Calculated properties

HgZn2STe2 (space group I-4m2) / DFT (PBEsol) / frequency of the highest optical mode at Γ in the computed cell 250.9 cm⁻¹
Mo2P3 (space group P-6m2), +1.5% biaxial strain in the (0001) plane / revTPSS / computed electronic band gap 0.00 eV
GaIn<sub>5</sub>P<sub>5</sub>As (space group P3m1), biaxial ε<sub>∥</sub> = +2%, (11-20) plane / GFN1-xTB (tight binding) / volume per atom 26.5 Å³ per atom
Nb<sub>5</sub>TaNa<sub>2</sub>O<sub>16</sub> (space group P1) / DFT-LDA / computed electronic band gap 2.84 eV
CuAl2-type Ta2Ni (space group I4/mcm) / HSE06 hybrid DFT (remark: without LO-TO splitting) / top zone-centre optical mode 352 cm⁻¹
Tl<sub>2</sub>H<sub>2</sub>I<sub>3</sub>Br (space group Fmm2) / DFT (PBEsol) / computed electronic band gap 1.67 eV
SnCs<sub>2</sub>S<sub>2</sub>O<sub>8</sub> (space group R-3m) / r2SCAN meta-GGA / ρ 4.426 g/cm3 / average nearest-neighbor distance 1.785 Å / cell parameter a 5.683 Å / lattice constant c 23.20 Å / avg. NN distance at the Sn site (6 neighbors) 2.624 Å
GaIn<sub>3</sub>P<sub>2</sub>Sb<sub>2</sub> (space group C2/m), in the In<sub>3</sub>GaAs<sub>2</sub>Sb<sub>2</sub> lattice / r2SCAN meta-GGA / average nearest-neighbor distance 2.765 Å / avg. NN distance at the P site (6 neighbors) 2.788 Å
VSbO<sub>5</sub> (space group P4/nmm) / r2SCAN meta-GGA / mean clamped-ion dielectric constant 4.407 / mean long-wavelength refractive index 2.099
Zn<sub>3</sub>Ru<sub>6</sub>TaZr<sub>2</sub> (space group Cmmm) / r2SCAN+SOC / density of electronic states g(E) within roughly 0.4 eV on either side of the Fermi level 0.773 states/eV per atom
ZrCaGe<sub>2</sub>O<sub>7</sub> (space group C2) / rigid-ion Morse (force field) / frequency of the highest optical mode at Γ in the computed cell 975.9 cm⁻¹
SnPbSe<sub>2</sub> (space group P4/mmm) / rVV10 (remark: without LO-TO splitting) / top zone-centre optical mode 92 cm⁻¹
TiPd2Sn (space group I4/mmm) / DFT (PBEsol) / elastic stiffness c13 161.3 GPa / elastic stiffness c33 195.6 GPa / elastic stiffness c44 70.58 GPa / Drude plasma energy ħω_p averaged over directions 2.849 eV / ħω_p,ab 2.856 eV / Drude ħω_p (c-axis component) 2.835 eV
Na<sub>4</sub>HClBr<sub>2</sub> (space group P2/m) / r2SCAN meta-GGA / volume per atom 22.7 Å³ per atom
V5Ru (space group Cmmm), +1.5% biaxial strain in the (100) plane, other dimensions held / SG4 / density of electronic states g(E) within roughly 0.2 eV on either side of the Fermi level 1.036 states/eV per atom / energy difference ΔE with respect to the unstrained lattice 8.397 meV per atom / average in-plane stress (σ<sub>xx</sub> + σ<sub>yy</sub>)/2 (tensile > 0) 6.907 GPa
AgCu<sub>3</sub>Cl<sub>4</sub> (space group I-42m) / PBEsol+D3 / lowest zone-center optical phonon frequency (negative if imaginary) -35.67 cm⁻¹